Simulation summary

According to HSE06-D3(BJ)//r2SCAN+rVV10, the reaction Si2H6(g) → Si2H5* + H* (dissociative adsorption) at the two atoms of the upper terrace's last dimer (bare Si and bare Si) on H-covered Si(001)-(2×1) with rebonded SB step edges, apart from the reacting sites (4.73 nm² slab cell) (remark: r2SCAN+rVV10 missed its lab check on barriers; a bare dimer is flat rather than buckled in some state) has an activation energy from the adsorbed state of 0.14 eV, a transition-state energy relative to the separated reactants of -0.41 eV, an activation energy of the reverse reaction of 2.13 eV and an energetic span of the reaction path (largest rise from any state to a later one) of 0.14 eV.
According to RPBE//r2SCAN+rVV10, the reaction O-SiMe2(NMe2)* + NH2 → O-SiMe(NMe2)(CH2)* + NH3 (hydrogen abstraction by a radical; following O-H* + SiMe2(NMe2)2 → O-SiMe2(NMe2)* + HNMe2; the grafted Si is bonded to one O of the surface) on hydroxylated α-cristobalite SiO2(101) with 4.9 single silanols per nm² (1.63 nm² slab cell) (remark: not checked against measurements; depends on whether the radical takes a hydrogen bond) has an activation energy from the adsorbed state of 0.29 eV, a transition-state energy relative to the separated reactants of 0.26 eV and a reverse barrier height with respect to the products in their adsorbed state of 0.56 eV.